Simulation summary

S at the Σ5 (310)/[001] symmetric tilt GB in body-centred cubic Mo, Mo-site substitution, d = 1.2 Å from the GB plane, GB area per solute 0.78 nm² by r²SCAN (remark: this method missed its lab check) => E_seg relative to a substitutional site in bulk Mo (negative if bound) -1.69 eV